When substitutional F (F$_{C}$) in cubic diamond (C) (electrically neutral, paramagnetic with 1 unpaired e⁻) is calculated with r²SCAN, the distance from F to C (the nearest C) is 1.36 Å, the stretching force constant between F and C (the nearest C) is 22.8 eV/Å², the distance from F to C (the 2nd nearest C) is 1.99 Å, the stretching force constant between F and C (the 2nd nearest C) is 6.4 eV/Å², the distance from F to C (the 3rd to 4th nearest C) is 2.01 Å and the stretching force constant between F and C (the 3rd to 4th nearest C) is 7.0 eV/Å².